First-principles data

crystal; space group; case; method; remark; result
Ti2N; P42/mnm; Nb migration by the vacancy mechanism, on Ti's site, paired with a vacancy of Ti, rich limits set by the pure elements or spontaneous vacancies, ignoring other compounds; PBEsol on r2SCAN geometries; "the same calculation in r2SCAN missed its lab check; diffusion in real samples may be far faster"; "diffusion activation energy at the equilibrium vacancy concentration under Ti-rich conditions 6.76 eV; diffusion activation energy at the equilibrium vacancy concentration under N-rich conditions 4.55 eV"
Mo3Si; Pm-3n; Ge migration by the vacancy mechanism, on Mo's site, paired with a vacancy of Mo, rich limits set by the pure elements or spontaneous vacancies, ignoring other compounds; r²SCAN; "this method missed its lab check; an upper bound; diffusion in real samples may be far faster"; "diffusion activation energy at the equilibrium vacancy concentration under Mo-rich conditions 3.84 eV; diffusion activation energy at the equilibrium vacancy concentration under Si-rich conditions 3.40 eV"
trigonal W2C; P-31m; vacancy-mediated Y diffusion, at a W lattice site with a paired W vacancy, rich limits bounded by the pure elements or by spontaneously forming vacancies, no competing compounds included; optB86b-vdW on r2SCAN geometries; "the same calculation in r2SCAN missed its lab check; diffusion in real samples may be far faster"; "diffusion activation energy at the equilibrium vacancy concentration under W-rich conditions 4.58 eV; diffusion activation energy at the equilibrium vacancy concentration under C-rich conditions 4.50 eV"
orthorhombic MoN; Pnma; vacancy-mediated Sn diffusion, substituting for Mo, with an Mo vacancy partner, cell setting b < c < a, rich conditions bounded by the elemental phases or by spontaneous vacancy formation, other compounds neglected; RPBE on r2SCAN geometries; "the same calculation in r2SCAN missed its lab check; the perfect host can distort, which makes this less sure; a structure wasn't relaxed in its final electronic state; diffusion in real samples may be far faster"; "diffusion activation energy at the equilibrium vacancy concentration under Mo-rich conditions 2.30 eV; diffusion activation energy at the equilibrium vacancy concentration under N-rich conditions 1.86 eV"
cubic TiC; Fm-3m; vacancy-mediated Ir diffusion, at a Ti lattice site with a paired Ti vacancy, rich limits bounded by the pure elements or by spontaneously forming vacancies, no competing compounds included; optB86b-vdW on r2SCAN geometries; "the same calculation in r2SCAN missed its lab check; diffusion in real samples may be far faster"; "diffusion activation energy at the equilibrium vacancy concentration under Ti-rich conditions 10.90 eV; diffusion activation energy at the equilibrium vacancy concentration under C-rich conditions 10.04 eV"
hexagonal Ti5Si3; P6_3/mcm; vacancy-mediated La diffusion, at a Ti lattice site with a paired Ti vacancy, rich limits bounded by the pure elements or by spontaneously forming vacancies, no competing compounds included; RPBE on r2SCAN geometries; "the same calculation in r2SCAN missed its lab check; an upper bound; diffusion in real samples may be far faster"; "diffusion activation energy at the equilibrium vacancy concentration under Ti-rich conditions 4.96 eV; diffusion activation energy at the equilibrium vacancy concentration under Si-rich conditions 3.76 eV"
cubic ZrC; Fm-3m; vacancy-mediated Mn diffusion, at a Zr lattice site with a paired Zr vacancy, rich limits bounded by the pure elements or by spontaneously forming vacancies, no competing compounds included; RPBE on r2SCAN geometries; "the same calculation in r2SCAN missed its lab check; a lower path may be missing; diffusion in real samples may be far faster"; "diffusion activation energy at the equilibrium vacancy concentration under Zr-rich conditions 9.83 eV; diffusion activation energy at the equilibrium vacancy concentration under C-rich conditions 8.96 eV"
cubic RuTi; Pm-3m; vacancy-mediated Na diffusion, at a Ru lattice site with a paired Ru vacancy, rich limits bounded by the pure elements or by spontaneously forming vacancies, no competing compounds included; r²SCAN; "this method missed its lab check; an upper bound; diffusion in real samples may be far faster"; "diffusion activation energy at the equilibrium vacancy concentration under Ru-rich conditions 6.93 eV; diffusion activation energy at the equilibrium vacancy concentration under Ti-rich conditions 5.24 eV"
RuAl; Pm-3m; Re migration by the vacancy mechanism, starting from Re on Ru's site and a vacancy of Ru, whose lowest pair has Re moved to Al's site, rich limits set by the pure elements or spontaneous vacancies, ignoring other compounds; RPBE on r2SCAN geometries; "the same calculation in r2SCAN missed its lab check; an upper bound; diffusion in real samples may be far faster"; "diffusion activation energy at the equilibrium vacancy concentration under Ru-rich conditions 3.61 eV; diffusion activation energy at the equilibrium vacancy concentration under Al-rich conditions 2.34 eV"
tetragonal Ru2Al3; I4/mmm; vacancy-mediated In diffusion, at an Al lattice site with a paired Al vacancy, rich limits bounded by the pure elements or by spontaneously forming vacancies, no competing compounds included; r²SCAN; "this method missed its lab check; an upper bound; diffusion in real samples may be far faster"; "diffusion activation energy at the equilibrium vacancy concentration under Ru-rich conditions 3.21 eV; diffusion activation energy at the equilibrium vacancy concentration under Al-rich conditions 4.48 eV"
hexagonal V2AlC; P6_3/mmc; vacancy-mediated W diffusion, substitutional on the Al site, paired with V_Al; RPBE on r2SCAN geometries; "the same calculation in r2SCAN missed its lab check; diffusion in real samples may be far faster"; Q with thermal equilibrium vacancies (relative to bulk Al) 4.02 eV
tetragonal CuAl2; I4/mcm; vacancy-mediated Pt diffusion, initial Pt substitution on the Al sublattice with an Al vacancy, most stable pair places Pt on a Cu site, chemical-potential bounds set by the pure elements or zero vacancy formation energy, no other compounds considered; PBEsol on r2SCAN geometries; "the same calculation in r2SCAN missed its lab check; diffusion in real samples may be far faster"; "diffusion activation energy at the equilibrium vacancy concentration under Cu-rich conditions 1.85 eV; diffusion activation energy at the equilibrium vacancy concentration under Al-rich conditions 2.11 eV"